Compound & Space group & System & Theory & Remark & Result \\
\hline
PF$_3$ adlayer on the Si-terminated Mo$_3$Si(110) surface & - & simulation cell of 1.35 nm² in the surface plane & rev-vdW-DF2 & not checked against measurements & average binding energy per adsorbate at 0.7 per nm², with negative meaning bound -1.44 eV; average binding energy per adsorbate at 1.5 per nm², with negative meaning bound -1.44 eV; average binding energy per adsorbate at 2.2 per nm², with negative meaning bound -1.43 eV; average binding energy per adsorbate at 3.0 per nm², with negative meaning bound -1.40 eV; average binding energy per adsorbate at 3.7 per nm², with negative meaning bound -1.34 eV; average binding energy per adsorbate at 4.4 per nm², with negative meaning bound -1.29 eV \\
β-Ga$_2$O$_3$ (space group C2/m) doped with 3.2×10²¹ cm⁻³ Ge (8.33% substitution on the Ga sublattice) & - & charge-neutral periodic doping, site bonded to 4 oxygen atoms, cell fixed to the undoped r2SCAN lattice, dopant site symmetry m, no spin-orbit interaction & r2SCAN meta-GGA & the same calculation in HSE06 missed its lab check; another form is close in energy, and other methods may prefer it & calculated band gap change of the undoped host at the same electron concentration in a jellium background -0.043 eV; optical band gap widening (undoped host, same electron concentration, jellium background) 1.880 eV; m*$_{opt}$ (undoped host + jellium, same electron concentration) 0.591 m_0; unscreened plasma energy E$_p$ of the undoped host with an equal conduction-electron density on a uniform positive background 2.72 eV \\
Si(100)-2×1 surface saturated with H–Si–Si–OH dimers, all oriented the same way within a row & - & Mo atom (in MoO2; bonded to 2 O, and to 2 O of the surface) of the adsorbed product of the step O-H* + O-MoO2Cl* → (O)2MoO2* + HCl (earlier: MoO2Cl2 binds at O-H and loses Cl as HCl), coverage = 0.85/nm2 & r2SCAN ΔSCF on r2SCAN+rVV10 geometries & its lab check passed, but had no case like this; its calibration, in a metal, may not carry over; the product may have lower forms; less sure, as electrons probably drifted into a level that the hole pulls down; functionals disagree widely; less sure for a transition metal in a compound & Mo 3d5/2 BE (vs. E$_{vac}$ of the adsorbate-free surface, one-point calibration to experiment) 236.13 eV \\
gas-phase dissociative electron attachment e⁻ + Mo(iPr)Cl5 → MoCl5⁻ + iPr & - & - & r2SCAN-D4//ωB97X-D3(BJ) & not checked against measurements & 0 K thermochemical limit for the reaction -3.44 eV \\
amorphous InGaZnO4 of low density (5.53 g/cm³) & - & O atom (bonded to 1 In, 1 Ga and 1 Zn; 1.81 Å from the defect) at interstitial H (charge +1; as a hydroxyl; nearest metals In at 2.6 Å, In at 2.6 Å, Ga at 2.8 Å, Zn at 3.1 Å and In at 3.1 Å) & r2SCAN meta-GGA & such values missed their lab check; a learned potential made the glass; includes a lasting rearrangement of the glass & NQCC C_Q for ¹⁷O -4.70 MHz; EFG asymmetry parameter η 0.46 \\
F⁻ production by DEA to gas-phase SiF₂I₂ with SiFI₂ as the neutral fragment & - & - & ωB97M-V//ωB97X-D3(BJ) & not checked against measurements & 0 K thermochemical limit for the reaction 3.14 eV \\
cubic indium phosphide & F$\bar{4}$3m & vanadium substituting for In, 1×10^20 uncharged defects per cm³, each with 2 unpaired electrons & PBEsol (partly with r2SCAN force constants) + T-matrix and Boltzmann transport & the same calculation in r2SCAN missed its lab check; leaves out scattering by the defect's spin or reorientation & κ$_{lat}$ at 300 K with boundary scattering (L = 20 nm) 3.61 W/(m K); κ$_{lat}$ at 300 K with boundary scattering (L = 100 nm) 7.88 W/(m K); κ$_{lat}$ at 300 K with boundary scattering (L = 1000 nm) 16.4 W/(m K) \\
thermal ALD of RhSi on Si-terminated MnP-type RhSi(011) (axes b < a < c) from Rh(acac)(CO)2, then SiCl4, then H2 & - & doses: 10 Pa for 2 s then 100 Pa for 10 s then 100 Pa for 10 s, with 5 s purges, acac: acetylacetonate & a mean-field microkinetic model on RPBE//rev-vdW-DF2 (worse than guessing on published processes) & this model missed its lab check; growth from the precursor alone may be false; the precursor already loosens a ligand as it lands; the model has no sink for the precursor's carbon, so any that stays limits growth; no growth of RhSi; that may be false, as this functional puts deposition too far uphill; not yet steady & net areal density of Rh atoms added per cycle at 100 °C 0.016 atoms/nm²; net areal density of Si atoms added per cycle at 100 °C 0.00 atoms/nm² \\
amorphous indium gallium oxide with an atomic In:Ga ratio of 1:5 & - & In atom (with a share of the trapped electrons; neighbours O at 2.15, 2.15, 2.28 and 2.35 Å; nearest metal In at 2.94 Å; 2.03 Å from the defect) at an O vacancy (charge 0; the missing O was bonded to 2 In and 2 Ga; nearest metals In at 2.0 Å, In at 2.0 Å, Ga at 2.1 Å, Ga at 2.5 Å and Ga at 3.1 Å) & r2SCAN meta-GGA & such values missed their lab check, which had only other elements; a learned potential made the glass & C_Q (e²qQ/h) of ¹¹⁵In 259 MHz; EFG asymmetry parameter η 0.68 \\
amorphous WO3 with 4.1 OH per nm² (a model of tungsten's native oxide) & - & aniline adsorbed, 1.46 nm² cell & r2SCAN+rVV10 & one patch of a glass that a learned potential made & μ$_{cell}$(after adsorption) − μ$_{cell}$(before adsorption), positive for the positive end outward 0.50 e Å; ZPE correction to the adsorption energy 0.04 eV; harmonic-limit adsorption entropy at 250 °C, 1 bar -183 J/(mol K) \\
H at an interstitial site near the interface between (001)-oriented silicon and its SiO$_2$ overlayer in model 2 & - & depth 0.1 Å in Si (interface 2), bonded to 2 Si in charge state +1 and to 1 Si in charge state -1 & HSE06 hybrid DFT & one site in one model & net magnetic moment (spin only) in charge state +1 0.00 Bohr magnetons; nearest-neighbor distance of the H atom, to Si, charge state +1 1.646 Å; IAO charge of the H atom, charge state +1 -0.19 e \\
bare Cu(111) & - & (cyclopentadienyl)tris(dimethylamido)hafnium adsorbed on a full inhibitor layer of ethanethiol (bound by EtSH → C2H5S* + ½ H2; 6.1 per nm²), 1.48 nm² cell, gas at 10 Pa & transition-state theory on optB88-vdW//r2SCAN+rVV10 & not checked against measurements; with estimated vibrations & log10 of the equilibrium site occupancy (fraction of sites) by the intact molecule at 250 °C, neglecting reactions -9.3 \\